Calculated properties

Formula  Space group  System  Method  Remark  Result
ThSi2-type YSi₂  I4₁/amd, no. 141  -  r2SCAN-L  -  density of states within about 0.4 eV of the Fermi level 0.418 states/eV per atom
HfTi4C2N3  R3m  -  DFT-LDA  -  density of states within about 0.4 eV of the Fermi level 0.339 states/eV per atom
SnSi₅C₂Ge₄  P3m1, no. 156  neutral germanium-site vacancy (V_Ge) (site 2 of 4), supercell of 36 atoms  GFN1-xTB (tight binding)  -  density of states within about 0.4 eV of the Fermi level 0.137 states/eV per atom
Ta₂MoZn  P4/mmm, no. 123  substitutional indium on the zinc site (In_Zn), 1 out of 8  SG4  -  density of states within about 0.4 eV of the Fermi level 0.484 states/eV per atom
α-Sr₂VO₄  I4/mmm, no. 139  substitutional cadmium on the strontium site (Cd_Sr), 1 out of 10  r2SCAN-L  -  density of states within about 0.4 eV of the Fermi level 0.274 states/eV per atom; spin polarisation near the Fermi level 86.31 %; net spin moment of the cell 4.716 μB; largest spin moment on one atom 0.938 μB
MnZnGa₂  P4/mmm, no. 123  substitutional aluminum on the zinc site (Al_Zn), 1 out of 8  r2SCAN+rVV10  -  density of states within about 0.4 eV of the Fermi level 0.241 states/eV per atom; net spin moment of the cell 0.001 μB; largest spin moment on one atom 3.655 μB
Ta₃B₄  Immm, no. 71  substitutional bismuth on the tantalum site (Bi_Ta) (7-fold site), 1 out of 15  r²SCAN  -  density of states within about 0.4 eV of the Fermi level 0.269 states/eV per atom
La₂PtZn₃Ga₄  P-4m2, no. 115  neutral zinc self-interstitial (Znᵢ), supercell of 30 atoms  r²SCAN  -  density of states within about 0.4 eV of the Fermi level 0.344 states/eV per atom
La₆Sb₂AsTe₃  P-1, no. 2  substitutional potassium on the lanthanum site (K_La) (next to 2 As, 1 Sb and 3 Te), 1 out of 18  GGA-PBEsol  -  density of states within about 0.4 eV of the Fermi level 0.399 states/eV per atom
Hf2ZrTiSe8  P1  Cl substituting for Se (site 4 of 8), 1 in 16  rVV10  doubtful: it relaxed to a cell whose proportions differ from the given one's by over 8%  density of states within about 0.4 eV of the Fermi level 0.362 states/eV per atom
Ti₂As  P31m, no. 157  -  HSE  -  density of states within about 0.4 eV of the Fermi level 0.675 states/eV per atom
Sr₂LaCoMnO₇  I4mm, no. 107  substitutional nitrogen on the oxygen site (N_O) (next to 1 Co and 1 Mn), 1 out of 28  HSE  doubtful: the run may have ended in a false, metastable or unconverged electronic or spin state  density of states within about 0.4 eV of the Fermi level 0.042 states/eV per atom; spin polarisation near the Fermi level 60.24 %; net spin moment of the cell 17 μB; largest spin moment on one atom 2.965 μB
Ti₄SnN₂O  Amm2, no. 38  -  HSEsol  -  density of states within about 0.4 eV of the Fermi level 0.387 states/eV per atom
Zr₂Ti₂VN₅  R3m, no. 160  -  GGA-PBEsol  -  density of states within about 0.4 eV of the Fermi level 0.477 states/eV per atom
NiAu4Cu3Sn4  Pmmm  neutral Sn-on-Cu antisite (site 3 of 3), 24-atom cell  r²SCAN  -  density of states within about 0.4 eV of the Fermi level 0.359 states/eV per atom
Ag5Cu4  R3  Au substituting for Ag (site 1 of 3), 5% Au  r2SCAN+SOC  -  density of states within about 0.4 eV of the Fermi level 0.274 states/eV per atom
YScZn₆  P4/mmm, no. 123  substitutional lithium on the zinc site (Li_Zn) (next to 2 Sc, 2 Y and 10 Zn), 1 out of 24  r²SCAN  -  density of states within about 0.4 eV of the Fermi level 0.271 states/eV per atom
Mg6InAl  P4/mmm  -  HISS  -  density of states within about 0.4 eV of the Fermi level 0.354 states/eV per atom
YAg5Al7  C2  Cd substituting for Al (next to 6 Ag, 7 Al and 1 Y), 1 in 14  r2SCAN+SOC  -  density of states within about 0.4 eV of the Fermi level 0.240 states/eV per atom
Ba₂Te₂SeS₃  Amm2, no. 38  -  DFT-LDA  -  density of states within about 0.4 eV of the Fermi level 0.249 states/eV per atom
cubic perovskite SrFeO₃  -  substitutional sulfur on the oxygen site (S_O), 1 out of 24  GGA-PBEsol  -  density of states within about 0.4 eV of the Fermi level 0.269 states/eV per atom; spin polarisation near the Fermi level -32.23 %; net spin moment of the cell 27.48 μB; largest spin moment on one atom 2.724 μB
ZrPt₆Zn₅  C2/m, no. 12  neutral zirconium antisite on the platinum site (Zr_Pt) (next to 4 Pt, 7 Zn and 1 Zr), supercell of 36 atoms  r²SCAN  -  density of states within about 0.4 eV of the Fermi level 0.296 states/eV per atom
NbPd5  C2/m  Pt substituting for Pd (site 2 of 3), 5% Pt  GGA-PBEsol  -  density of states within about 0.4 eV of the Fermi level 0.793 states/eV per atom
Nb₃Mn₈Si  P3m1, no. 156  neutral niobium-site vacancy (V_Nb) (next to 12 Mn and 4 Nb), supercell of 36 atoms  r²SCAN  doubtful  density of states within about 0.4 eV of the Fermi level 0.927 states/eV per atom; spin polarisation near the Fermi level -12.16 %; net spin moment of the cell 22.16 μB; largest spin moment on one atom 2.851 μB